DFT results

With r2SCAN, we obtain for Sc₂Rh₅ZnSi₂ (space group #127) a mean Bader charge (Sc) of 1.67 e, a mean Bader charge (Rh) of -1.04 e, a mean Bader charge (Zn) of 0.28 e and a mean Bader charge (Si) of 0.78 e.
With r2SCAN, we obtain for BaMgSi₂ (space group #62) a states at the Fermi level of 0.18 per eV per atom.
Calculations on K₂PbI₂F₂ (space group #139) with r2SCAN shifted to the HSE06 gap + spin-orbit coupling yield a refractive index at 589 nm (across c) of 1.86 and a refractive index at 589 nm (along c) of 2.32.
Calculations on CaHf(SO₄)₃ (space group #161) with r2SCAN yield an electron density of states mass of 9.8 m_e, an effective density of conduction states at 300 K of 7.7e+20 per cm³, a distance to the next conduction band of 0.00 eV, a hole mass of 14 m_e, a hole density of states mass of 15 m_e and an effective density of valence states at 300 K of 1.5e+21 per cm³.
Calculations on K₂B₆H₆ (space group #225) with r2SCAN yield an elastic constant (C11) of 28.0 GPa, an elastic constant (C12) of 13.0 GPa and an elastic constant (C44) of 10.5 GPa.
Calculations on Y₃Mg₂Zr₂ (space group #65) with r2SCAN yield an interband ε2 (0.5 eV) of 76, an interband ε2 (0.75 eV) of 50, an interband ε2 (1 eV) of 35, an interband ε2 (1.25 eV) of 29, an interband ε2 (1.5 eV) of 27 and an interband ε2 (2 eV) of 18.
Calculations on Sr2CaCu3O6 (space group P4/mmm) with r2SCAN yield a magnetisation of 0.016 T and a spin polarisation at Fermi level of -63 %.
With r2SCAN, we obtain for MoPd₄Pt₄ (space group #139) a states at the Fermi level per eV per atom of its element (Mo 4d) of 1.03, a states at the Fermi level per eV per atom of its element (Pd 4d) of 0.98 and a states at the Fermi level per eV per atom of its element (Pt 5d) of 0.95.